Crystal	Symmetry	Case	Method	Result
BaTe2F10	C2/c	electrons	r2SCAN + spin-orbit coupling	Seebeck coefficient at 600 K and a carrier concentration of 1e+18 cm⁻³ -683 uV/K; Seebeck coefficient at 600 K and a carrier concentration of 1e+19 cm⁻³ -485 uV/K; Seebeck coefficient at 600 K and a carrier concentration of 1e+20 cm⁻³ -289 uV/K; Seebeck coefficient at 600 K and a carrier concentration of 1e+21 cm⁻³ -104 uV/K
Ba4Ti3O10	Fmm2	electrons	HSE06 + spin-orbit coupling	Seebeck coefficient at 600 K and a carrier concentration of 1e+18 cm⁻³ -652 uV/K; Seebeck coefficient at 600 K and a carrier concentration of 1e+19 cm⁻³ -454 uV/K; Seebeck coefficient at 600 K and a carrier concentration of 1e+20 cm⁻³ -256 uV/K; Seebeck coefficient at 600 K and a carrier concentration of 1e+21 cm⁻³ -93 uV/K
Zn2MnO4	P4_322	-	r2SCAN+U	u_rms of Zn along c at 298 K 0.077 Å; Zn RMS displacement ⊥ c at 298 K 0.075 Å; u_rms of Mn along c at 298 K 0.057 Å; Mn RMS displacement ⊥ c at 298 K 0.057 Å; u_rms of O along c at 298 K 0.073 Å; O RMS displacement ⊥ c at 298 K 0.071 Å
Sr3TeO6	P2_1/c	at a temperature of 600 K	r2SCAN	κL ∥ a (within one 100 nm grain) 1.1 W m-1 K-1; single-grain lattice thermal conductivity κl (b axis, 100 nm grain) 1.1 W m-1 K-1; intragranular κ_lat along the c axis (grain size 100 nm) 1.2 W m-1 K-1
WMoSe4	P-6m2	-	r2SCAN+rVV10	one-dimensional r.m.s. amplitude of vibration of tungsten atoms at 0 K 0.027 Å; one-dimensional r.m.s. amplitude of vibration of molybdenum atoms at 0 K 0.032 Å; one-dimensional r.m.s. amplitude of vibration of selenium atoms at 0 K 0.036 Å
TiO2-II	Pbcn	p-type conduction	HSE06 + spin-orbit coupling	Seebeck coefficient at room temperature and a carrier concentration of 1e+18 cm⁻³ 611 uV/K; Seebeck coefficient at room temperature and a carrier concentration of 1e+19 cm⁻³ 414 uV/K; Seebeck coefficient at room temperature and a carrier concentration of 1e+20 cm⁻³ 230 uV/K; Seebeck coefficient at room temperature and a carrier concentration of 1e+21 cm⁻³ 94 uV/K
Ba2SnS4	Ama2	-	r2SCAN+rVV10 and r2SCAN	elastic stiffness C11 55.2 GPa; elastic stiffness C12 21.7 GPa; elastic stiffness C13 28.7 GPa; elastic stiffness C22 43.4 GPa; elastic stiffness C23 18.4 GPa; elastic stiffness C33 76.0 GPa
BiP3O9	P2_1/c	-	HSE06	ion-clamped dielectric constant 2.92; refr. index 1.71; double refraction 0.033; sub-bandgap reflectance 0.069; electronic polarizability 16.0 Å³ per formula unit
Ag2Zn2TeO6	C2/m	-	r2SCAN	Te–O nearest-neighbor distance 1.91 Å; Zn–O nearest-neighbor distance 2.08 Å; Ag–O nearest-neighbor distance 2.11 Å
Ba2GaSnP	P2_1/m	negative charge carriers (e⁻)	HSE06 + spin-orbit coupling	Seebeck coefficient at 600 K and a carrier concentration of 1e+18 cm⁻³ 55 uV/K; Seebeck coefficient at 600 K and a carrier concentration of 1e+19 cm⁻³ -190 uV/K; Seebeck coefficient at 600 K and a carrier concentration of 1e+20 cm⁻³ -223 uV/K; Seebeck coefficient at 600 K and a carrier concentration of 1e+21 cm⁻³ -65 uV/K
Au3SnP7	P2_1/m	at a temperature of 300 K	r2SCAN	upper cut-off frequency enclosing 50% of the integrated spectral thermal conductivity κ(ω) for 100 nm grains 48 cm-1; upper cut-off frequency enclosing 90% of the integrated spectral thermal conductivity κ(ω) for 100 nm grains 267 cm-1
Gd3NiAlS7	P6_3	-	r2SCAN	first moment of the normalized gadolinium partial phonon density of states 101 cm-1; first moment of the normalized nickel partial phonon density of states 151 cm-1; first moment of the normalized aluminum partial phonon density of states 343 cm-1; first moment of the normalized sulfur partial phonon density of states 241 cm-1